the aqueous equilibrium [SiO(OH)3]⁻ + C6H6O3 ⇌ [Si(C6H5O3)(OH)4]⁻, ligand, in any protonation state: maltolate by r2SCAN-D4/SMD//B3LYP-D4 with no outer waters (remark: not checked against measurements, and ωB97M-V/SMD's mean absolute error on binding constants is 8.1 log units) → log K value for the reaction at 25 °C -1.4
[Ti(OH)$_4$(H$_2$O)$_2$](aq) + C$_3$H$_7$NO$_2$ ⇌ [Ti(C$_3$H$_6$NO$_2$)(OH)$_3$(H$_2$O)](aq) + 2 H$_2$O, ligand, in any protonation state: L-alaninate by PBE0-D3(BJ)/SMD//B3LYP-D4 with 12 explicit outer waters (remark: not checked against measurements, and ωB97M-V/SMD's mean absolute error on binding constants is 1.8 log units) → log K value for the reaction at 25 °C 6.5
[TeF(OH)$_3$(H$_2$O)](aq) + HF ⇌ [TeF$_2$(OH)$_2$](aq) + 2 H$_2$O by DLPNO-CCSD(T)/CBS//B3LYP-D4 plus ωB97M-V/SMD solvation with no outer waters (remark: not checked against measurements, and ωB97M-V/SMD's mean absolute error on binding constants is 8.1 log units) → log K value for the reaction at 25 °C 8.2
aqueous-phase ligand exchange between [WOF$_2$(OH)(H$_2$O)$_2$] and HF yielding [WOF$_3$(H$_2$O)$_2$] + H$_2$O by ωB97M-V/C-PCM//B3LYP-D4 with no outer waters (remark: not checked against measurements, and ωB97M-V/SMD's mean absolute error on binding constants is 8.1 log units) → log K value for the reaction at 25 °C 6.9
the aqueous equilibrium [Zr(OH)4(H2O)2] + HNO2 ⇌ [Zr(NO2)(OH)3(H2O)2] + H2O, ligand, in any protonation state: nitrite by PBE0-D3(BJ)/SMD//B3LYP-D4 with no outer waters (remark: not checked against measurements, and ωB97M-V/SMD's mean absolute error on binding constants is 8.1 log units) → log K value for the reaction at 25 °C 5.0
the aqueous equilibrium [MoO3(H2SiO4)]²⁻ + H4SiO4 + H2O ⇌ [MoO3(H3SiO4)2(H2O)]²⁻, ligand, in any protonation state: silicate by ωB97M-V/C-PCM//B3LYP-D4 with no outer waters (remark: not checked against measurements, and ωB97M-V/SMD's mean absolute error on binding constants is 8.1 log units) → log K value for the reaction at 25 °C 1.0
aqueous-phase ligand exchange between [Si(OH)$_4$] and C$_2$H$_6$O$_2$ yielding [Si(C$_2$H$_5$O$_2$)(OH)$_3$] + H$_2$O, ligand, in any protonation state: ethylene glycol by DLPNO-CCSD(T)/CBS//B3LYP-D4 plus ωB97M-V/SMD solvation with no outer waters (remark: not checked against measurements, and ωB97M-V/SMD's mean absolute error on binding constants is 8.1 log units) → log K value for the reaction at 25 °C -1.6
aqueous-phase ligand exchange between [NbOF$_2$(OH)(H$_2$O)$_2$] and HF yielding [NbOF$_3$(H$_2$O)$_2$] + H$_2$O by PBE0-D3(BJ)/SMD//B3LYP-D4 with 12 explicit outer waters (remark: not checked against measurements, and ωB97M-V/SMD's mean absolute error on binding constants is 1.8 log units) → log K value for the reaction at 25 °C 2.9
aqueous equilibrium [NbO(OH)4(H2O)]⁻ + C2H2O4 ⇌ [NbO(C2O4)(OH)2(H2O)]⁻ + 2 H2O, ligand, in any protonation state: oxalate by LC-ωPBE-D3(BJ)/SMD//B3LYP-D4 with no outer waters (remark: not checked against measurements, and ωB97M-V/SMD's mean absolute error on binding constants is 8.1 log units) → log K value for the reaction at 25 °C 19.9
the aqueous equilibrium [NbO(OH)3(H2O)2] + NO3⁻ + H⁺ ⇌ [NbO(NO3)(OH)2(H2O)2] + H2O, ligand, in any protonation state: nitrate by ωB97M-V/SMD//B3LYP-D4 with 12 explicit outer waters plus a DLPNO-CCSD(T) correction found without them (remark: not checked against measurements, and ωB97M-V/SMD's mean absolute error on binding constants is 1.8 log units) → log K value for the reaction at 25 °C 2.8
ligand-exchange equilibrium [CrOF$_4$(OH)]⁻ + HF ⇌ [CrOF$_5$]⁻ + H$_2$O in water by DLPNO-CCSD(T)/CBS//B3LYP-D4 plus ωB97M-V/SMD solvation with no outer waters (remark: not checked against measurements, and ωB97M-V/SMD's mean absolute error on binding constants is 8.1 log units; a large T1 diagnostic) → log K value for the reaction at 25 °C -6.3
the aqueous equilibrium [TiO(H2O)5]²⁺ + NH3 ⇌ [TiO(NH3)(H2O)4]²⁺ + H2O by PBE0-D3(BJ)/SMD//B3LYP-D4 with 12 explicit outer waters (remark: not checked against measurements, and ωB97M-V/SMD's mean absolute error on binding constants is 1.8 log units) → log K value for the reaction at 25 °C 6.8
the aqueous equilibrium [Ti(OH)4(H2O)2] + NO3⁻ + H⁺ ⇌ [TiO(NO3)(OH)(H2O)3] + H2O, ligand, in any protonation state: nitrate by r2SCAN-D4/SMD//B3LYP-D4 with no outer waters and a literature proton hydration energy (remark: not checked against measurements, and ωB97M-V/SMD's mean absolute error on binding constants is 8.1 log units) → log K value for the reaction at 25 °C 2.5
aqueous-phase ligand exchange between [HfF$_3$(OH)(H$_2$O)$_2$] and HF yielding [HfF$_4$(H$_2$O)$_2$] + H$_2$O by ωB97M-V/SMD//B3LYP-D4 with 12 explicit outer waters plus a DLPNO-CCSD(T) correction found without them (remark: not checked against measurements, and ωB97M-V/SMD's mean absolute error on binding constants is 1.8 log units) → log K value for the reaction at 25 °C 4.4
aqueous equilibrium [ReO3(OH)(H2O)] + Cl⁻ + H⁺ ⇌ [ReO3Cl(H2O)2] by ωB97M-V/SMD//B3LYP-D4 with no outer waters and a literature proton hydration energy (remark: not checked against measurements, and ωB97M-V/SMD's mean absolute error on binding constants is 8.1 log units) → log K value for the reaction at 25 °C -1.0, standard Gibbs energy of reaction (Δ$_r$G°) at 25 °C 5.5 kJ mol⁻¹
the aqueous equilibrium [MoO3(OH)]⁻ + C2H4O3 ⇌ [MoO2(C2H2O3)(OH)(H2O)]⁻, ligand, in any protonation state: glycolate by r2SCAN-D4/SMD//B3LYP-D4 with no outer waters (remark: not checked against measurements, and ωB97M-V/SMD's mean absolute error on binding constants is 8.1 log units) → log K value for the reaction at 25 °C 3.0
[TaO(OH)$_3$(H$_2$O)$_2$](aq) + C$_4$H$_7$NO$_4$ ⇌ [Ta(C$_4$H$_5$NO$_4$)(OH)$_3$](aq) + 3 H$_2$O, ligand, in any protonation state: L-aspartate by r2SCAN-D4/SMD//B3LYP-D4 with no outer waters (remark: not checked against measurements, and ωB97M-V/SMD's mean absolute error on binding constants is 8.1 log units) → log K value for the reaction at 25 °C 7.7
ligand-exchange equilibrium [WO(O$_2$)$_2$(OH)(H$_2$O)]⁻ + H$_2$O$_2$ ⇌ [WO(HO$_2$)(O$_2$)$_2$(H$_2$O)]⁻ + H$_2$O in water, ligand, in any protonation state: peroxide by ωB97M-V/SMD//B3LYP-D4 with 12 explicit outer waters (remark: not checked against measurements, and ωB97M-V/SMD's mean absolute error on binding constants is 1.8 log units) → log K value for the reaction at 25 °C -1.9, standard Gibbs energy of reaction (Δ$_r$G°) at 25 °C 10.7 kJ mol⁻¹
the aqueous equilibrium [Hf(OH)6]²⁻ + H3PO4 ⇌ [Hf(HPO4)(OH)4(H2O)]²⁻ + H2O, ligand, in any protonation state: phosphate by LC-ωPBE-D3(BJ)/SMD//B3LYP-D4 with no outer waters (remark: not checked against measurements, and ωB97M-V/SMD's mean absolute error on binding constants is 8.1 log units) → log K value for the reaction at 25 °C 22.8
the aqueous equilibrium [Sn(OH)4(H2O)2] + HSO4⁻ + H⁺ ⇌ [Sn(SO4)(OH)2(H2O)3] + H2O, ligand, in any protonation state: sulfate by ωB97M-V/SMD//B3LYP-D4 with no outer waters and a literature proton hydration energy (remark: not checked against measurements, and ωB97M-V/SMD's mean absolute error on binding constants is 8.1 log units) → log K value for the reaction at 25 °C 2.6, standard Gibbs energy of reaction (Δ$_r$G°) at 25 °C -14.7 kJ mol⁻¹
reaction [NbO(OH)4(H2O)]⁻ + H4SiO4 ⇌ [NbO(H3SiO4)(OH)3(H2O)]⁻ + H2O in aqueous solution, ligand, in any protonation state: silicate by r2SCAN-D4/SMD//B3LYP-D4 with no outer waters (remark: not checked against measurements, and ωB97M-V/SMD's mean absolute error on binding constants is 8.1 log units) → log K value for the reaction at 25 °C 4.4
ligand-exchange equilibrium [VO(O$_2$)$_2$(H$_2$O)]⁻ + H$_2$O$_2$ ⇌ [VO(H$_2$O$_2$)(O$_2$)$_2$]⁻ + H$_2$O in water, ligand, in any protonation state: peroxide by ωB97M-V/C-PCM//B3LYP-D4 with no outer waters (remark: not checked against measurements, and ωB97M-V/SMD's mean absolute error on binding constants is 8.1 log units) → log K value for the reaction at 25 °C -3.3
aqueous ligand exchange reaction [Sn(HO$_2$)(OH)$_5$]²⁻ + H$_2$O$_2$ → [Sn(HO$_2$)$_2$(OH)$_4$]²⁻ + H$_2$O, ligand, in any protonation state: peroxide by DLPNO-CCSD(T)/CBS//B3LYP-D4 plus ωB97M-V/SMD solvation with no outer waters (remark: not checked against measurements, and ωB97M-V/SMD's mean absolute error on binding constants is 8.1 log units) → log K value for the reaction at 25 °C 2.2
aqueous-phase ligand exchange between [Ti(OH)$_4$(H$_2$O)$_2$] and H$_4$SiO$_4$ yielding [Ti(H$_3$SiO$_4$)(OH)$_3$(H$_2$O)$_2$] + H$_2$O, ligand, in any protonation state: silicate by PBE0-D3(BJ)/SMD//B3LYP-D4 with no outer waters (remark: not checked against measurements, and ωB97M-V/SMD's mean absolute error on binding constants is 8.1 log units) → log K value for the reaction at 25 °C 4.2
[WO$_2$(OH)$_2$(H$_2$O)$_2$](aq) + C$_2$H$_5$NO$_2$ ⇌ [WO$_2$(C$_2$H$_4$NO$_2$)(OH)(H$_2$O)](aq) + 2 H$_2$O, ligand, in any protonation state: glycinate by PBE0-D3(BJ)/SMD//B3LYP-D4 with 12 explicit outer waters (remark: not checked against measurements, and ωB97M-V/SMD's mean absolute error on binding constants is 1.8 log units) → log K value for the reaction at 25 °C 2.1
aqueous ligand exchange reaction [WOF$_5$(OH)]²⁻ + HF → [WOF$_6$]²⁻ + H$_2$O by DLPNO-CCSD(T)/CBS//B3LYP-D4 plus ωB97M-V/SMD solvation with no outer waters (remark: not checked against measurements, and ωB97M-V/SMD's mean absolute error on binding constants is 8.1 log units) → log K value for the reaction at 25 °C 6.8
aqueous ligand exchange reaction [MoO$_2$(O$_2$)$_2$]²⁻ + H$_2$O$_2$ → [MoO(O$_2$)$_3$]²⁻ + H$_2$O, ligand, in any protonation state: peroxide by ωB97M-V/SMD//B3LYP-D4 with 12 explicit outer waters (remark: not checked against measurements, and ωB97M-V/SMD's mean absolute error on binding constants is 1.8 log units) → log K value for the reaction at 25 °C 1.7, standard Gibbs energy of reaction (Δ$_r$G°) at 25 °C -9.8 kJ mol⁻¹
aqueous equilibrium [Ta(O2)(OH)4(H2O)]⁻ + H2O2 ⇌ [Ta(O2)2(OH)2(H2O)]⁻ + 2 H2O, ligand, in any protonation state: peroxide by ωB97M-V/SMD//B3LYP-D4 with 12 explicit outer waters (remark: not checked against measurements, and ωB97M-V/SMD's mean absolute error on binding constants is 1.8 log units) → log K value for the reaction at 25 °C 5.6, standard Gibbs energy of reaction (Δ$_r$G°) at 25 °C -32.0 kJ mol⁻¹
the aqueous equilibrium [Sb(OH)4]⁻ + C2H5NO2 ⇌ [Sb(C2H4NO2)(OH)3]⁻ + H2O, ligand, in any protonation state: glycinate by ωB97M-V/SMD//B3LYP-D4 with 12 explicit outer waters plus a DLPNO-CCSD(T) correction found without them (remark: not checked against measurements, and ωB97M-V/SMD's mean absolute error on binding constants is 1.8 log units) → log K value for the reaction at 25 °C 1.9
aqueous ligand exchange reaction [SiO$_2$(OH)$_2$]²⁻ + C$_3$H$_6$O$_3$ → [SiO(C$_3$H$_4$O$_3$)(OH)$_2$]²⁻ + H$_2$O, ligand, in any protonation state: L-lactate by ωB97M-V/SMD//B3LYP-D4 with no outer waters (remark: not checked against measurements, and ωB97M-V/SMD's mean absolute error on binding constants is 8.1 log units) → log K value for the reaction at 25 °C 14.3, standard Gibbs energy of reaction (Δ$_r$G°) at 25 °C -81.9 kJ mol⁻¹
reaction [VO$_2$(H$_2$O)$_4$]⁺ + HF ⇌ [VOF(OH)(H$_2$O)$_3$]⁺ + H$_2$O in aqueous solution by PBE0-D3(BJ)/SMD//B3LYP-D4 with 12 explicit outer waters (remark: not checked against measurements, and ωB97M-V/SMD's mean absolute error on binding constants is 1.8 log units) → log K value for the reaction at 25 °C 0.8
[WO$_2$(OH)$_2$(H$_2$O)$_2$](aq) + C$_6$H$_6$O$_3$ ⇌ [WO$_2$(C$_6$H$_5$O$_3$)(OH)(H$_2$O)](aq) + 2 H$_2$O, ligand, in any protonation state: maltolate by DLPNO-CCSD(T)/CBS//B3LYP-D4 plus ωB97M-V/SMD solvation with no outer waters (remark: not checked against measurements, and ωB97M-V/SMD's mean absolute error on binding constants is 8.1 log units) → log K value for the reaction at 25 °C 7.9